{"compound": "Sr6N2PSb", "space_group": "P4/mmm", "method": "PBEsol", "lowest zone-center optical phonon frequency (negative if imaginary) [cm^-1]": 40.03}
{"compound": "MgGa2GeN4", "space_group": "Pmm2", "system": "+2% biaxial strain parallel to (001), zero out-of-plane strain", "method": "PBEsol", "lowest zone-center optical phonon frequency (negative if imaginary) [cm^-1]": 142.9}
{"compound": "Mg2AsF", "space_group": "R3m", "method": "PET-MAD-S 1.6 (machine-learned potential)", "lowest zone-center optical phonon frequency (negative if imaginary) [cm^-1]": -155.4}
{"compound": "rhombohedral aluminium carbide", "system": "+3% [0001] uniaxial strain", "method": "PBEsol", "lowest zone-center optical phonon frequency (negative if imaginary) [cm^-1]": 166.2}
{"compound": "β-lithium aluminide", "space_group": "Fd-3m", "system": "-0.75% biaxial strain parallel to (001)", "method": "PBEsol", "lowest zone-center optical phonon frequency (negative if imaginary) [cm^-1]": 271.7}
{"compound": "ordered GeZr0.5Hf0.5O3", "space_group": "P4/mmm", "method": "SevenNet-0 (machine-learned potential)", "lowest zone-center optical phonon frequency (negative if imaginary) [cm^-1]": -292.6}
{"compound": "MgAs2O6", "space_group": "P42/mnm", "method": "MACE-MPA-0 (machine-learned potential)", "lowest zone-center optical phonon frequency (negative if imaginary) [cm^-1]": 113.0}
{"compound": "HfSiC2", "space_group": "P3m1", "method": "MACE-MPA-0 (machine-learned potential)", "remark": "doubtful: it relaxed to a cell whose proportions differ from the given one's by over 8%", "lowest zone-center optical phonon frequency (negative if imaginary) [cm^-1]": 162.8}
{"compound": "anti-CdCl2-type Cs2O", "space_group": "R-3m", "system": "-0.75% biaxial strain in the (0001) plane", "method": "r2SCAN", "lowest zone-center optical phonon frequency (negative if imaginary) [cm^-1]": 52.01}
{"compound": "Ca6ZnCoTi2O12", "space_group": "R32", "method": "SevenNet-l3i5 (machine-learned potential)", "lowest zone-center optical phonon frequency (negative if imaginary) [cm^-1]": 81.84}
{"compound": "AgIn", "space_group": "P4/mmm", "system": "+1% biaxial strain parallel to (100), zero out-of-plane strain", "method": "PBE", "lowest zone-center optical phonon frequency (negative if imaginary) [cm^-1]": 63.84}
{"compound": "SnGeSi4", "space_group": "Imm2", "system": "-1.5% biaxial strain parallel to (001)", "method": "PBEsol", "lowest zone-center optical phonon frequency (negative if imaginary) [cm^-1]": 68.35}
{"compound": "tungsten(VI) oxide", "space_group": "Cmcm", "system": "-1% [100] uniaxial strain", "method": "MACE-MPA-0 (machine-learned potential)", "lowest zone-center optical phonon frequency (negative if imaginary) [cm^-1]": -66.16}
{"compound": "ZnLa2P2Te", "space_group": "P-6m2", "system": "-0.75% biaxial strain parallel to (0001)", "method": "PBE", "lowest zone-center optical phonon frequency (negative if imaginary) [cm^-1]": 36.26}
{"compound": "GaYN2", "space_group": "Pmc21", "method": "SevenNet-l3i5 (machine-learned potential)", "lowest zone-center optical phonon frequency (negative if imaginary) [cm^-1]": 87.06}
{"compound": "AuAlC2O6", "space_group": "R-3", "method": "MACE-MPA-0 (machine-learned potential)", "remark": "doubtful: it relaxed to a cell whose proportions differ from the given one's by over 8%", "lowest zone-center optical phonon frequency (negative if imaginary) [cm^-1]": 12.58}